First-principles data

a (100)-oriented LaScP surface (space group I4/mmm) (4.2 Å thick layer) was studied in PBEsol, where its average DOS within approximately ±0.2 eV of the Fermi level equals 1.445 states/eV per atom.